DFT results

crystal & space group & system & method & remark & core-level O 1s binding-energy shift (relative to the same site in the perfect crystal) [eV] & core-level O 1s binding-energy shift (relative to the mean over O's sites in the perfect crystal) [eV] \\
\hline
IGZO & P2/m, #10 & F interstitial paired with a substitutional Mg impurity at the Zn site, Ga and Zn ordered in rows, charge -1, atom: O with 2 Ga at 1.81 to 2.02 Å, 1 Mg at 2.06 Å, 1 Zn at 2.09 Å and 1 F at 2.37 Å, 2.1 Å from the defect & HSE06 ΔSCF on r2SCAN geometries & such values missed their lab check & -0.81 & -0.75 \\